r²SCAN+rVV10 run on InGaAl2S6 (C2/c), neutral In vacancy, 40-atom cell finished: calculated widest gap near the Fermi level = 1.467 eV, calculated gap between filled and empty levels = 0.000 eV
HSE06 run on Zr3AgZn2 (P4/mmm) finished: density of states within about 0.4 eV of the Fermi level = 0.524 states/eV per atom
mBEEF run on (110)-oriented tetragonal Ta₂Ru₃IrAl₂ surface (P4mm), d_slab = 10.8 Å finished: calculated band gap = 0.0 eV
SCAN+rVV10 run on monoclinic PbTiO₃ (lead titanate) (P2₁/m) finished: energy of formation = -2.5 eV/atom; vs observed: PbTiO3 (macedonite, P4mm): formation enthalpy = -1198.7 kJ/mol (298.15 K)
r²SCAN+D3(BJ) run on W2Mo3S5Se5 (Cm) finished: mean spacing of the layers = 6.377 Å
optPBE-vdW run on (001)-oriented orthorhombic LaFeAl₄ surface (Pmma), d_slab = 13.8 Å finished: density of states within about 0.2 eV of the Fermi level = 0.683 states/eV per atom
SevenNet-0 (machine-learned potential) run on Sc3GaAl2N6 (P-3m1), neutral Sc vacancy (site 1 of 2), 48-atom cell, from the pure elements finished: defect formation energy = 7.0 eV
r²SCAN+D3(BJ) run on CdI2-type nickel dioxide, Si_{Ni} defect, site fraction 1/9 (remark: doubtful) finished: lattice constant c = 4.431 Å
PBEsol run on tetragonal ZrSnSe₄ (I4̄), Ga_{Sn} defect, site fraction 1/5 finished: substitution energy = 0.4 eV
r²SCAN+D3(BJ) run on CdI2-type SiS2 (P-3m1), Nb substituting for Si, 11.1% Nb finished: lattice constant a = 3.315 Å, lattice constant c = 5.848 Å, mean distance from the doped site to its 6 nearest neighbours = 2.452 Å, change in volume per atom = 2.435 %
r2SCAN run on (101̄1)-oriented rhombohedral FeRh₄Si₂ surface (R3̄m), d_slab = 10.4 Å finished: density of states within about 0.2 eV of the Fermi level = 0.424 states/eV per atom, spin polarisation near the Fermi level = -10.66 %, largest spin moment on one atom = 3.345 μB
HSE06 run on monoclinic LaCO (C2/m), Gd_{La} defect, site fraction 1/8 finished: calculated widest gap near the Fermi level = 4.438 eV, calculated gap between filled and empty levels = 4.438 eV, net spin moment of the cell = 7 μB, largest spin moment on one atom = 6.941 μB
r2SCAN run on monoclinic Ba₂V₃O₉ (P2₁), Br_{V} defect (site 2 of 3), site fraction 1/6 finished: net spin moment of the cell = 2 μB, largest spin moment on one atom = 0.833 μB
PBEsol run on triclinic Rb₂In₂PoTe (P1̄) finished: volume = 40 Å³/atom
r²SCAN+D3(BJ) run on diamond-cubic germanium, Ru_{Ge} defect, site fraction 1/54 finished: substitution energy = 1.3 eV
DD-r²SCANH run on orthorhombic Ta₂O₅ (tantalum pentoxide) (Pmmn), Rh_{Ta} defect, doped with 25% rhodium (remark: doubtful: the moment doesn't fit the electron count, so bands are partly filled on this k-mesh) finished: calculated gap between filled and empty levels = 0.000 eV, net spin moment of the cell = 1.625 μB, largest spin moment on one atom = 0.701 μB